First-principles data

Formula	Space group	Method	First plasmon energy E_p (best-conducting or mean polarisation) [eV]
orthorhombic NaMo3O8	Amm2	r²SCAN, for the best-conducting or the mean polarisation	2.38
cubic MgAl3Si4	Im-3m	r²SCAN, for the best-conducting or the mean polarisation	17.01